Calculated properties

compound, space group, case, functional, remark, "formation energy relative to the Cl_Al substitution, at the 2e Al site with nearest neighbour Au at 2.61 Å [eV]", "formation energy relative to the Cl_Al substitution, at the 2e Al site with nearest neighbour Au at 2.59 Å [eV]"
AuAl, #11, "rearranged defect that replaces one Al with Cl, beta = 92°", RPBE, not checked against measurements, -0.15, -0.28